Q: What does DFT-HSE06 give for BiFeSrBaO6 in F-43m, #216 (at a pressure of 4 GPa) (remark: not the ground state)?
A: The maximum site-projected spin moment is 3.099 Bohr magnetons.

Task: estimate the DFT-PBE result for Cu2MnAs in I4_1/amd, #141.
Answer: maximum site-projected spin moment 3.380 Bohr magnetons